Calculated properties

Within transition-state theory on rev-vdW-DF2//r2SCAN+rVV10, the reaction RuCp2 → C10H9Ru* + H* (by C-H scission, on the surface's metal atoms; RuCp2 = bis(cyclopentadienyl)ruthenium) at a full inhibitor layer of pyridine (bound by pyridine → C5H4N* + ½ H2; 4.5 per nm²) on clean TiN(100) (A = 1.78 nm², P = 10 Pa) (remark: not checked against measurements; from a constrained structure, not a true saddle; other bonds change too; the final products' energy is unknown; with estimated vibrations) is found to have a log10 of the net rate per site in s⁻¹ at 150 °C, for this reaction in the absence of competing ones of -49.2, a log10 of the net rate per site in s⁻¹ at 250 °C, for this reaction in the absence of competing ones of -39.7 and a log10 of the net rate per site in s⁻¹ at 350 °C, for this reaction in the absence of competing ones of -33.3.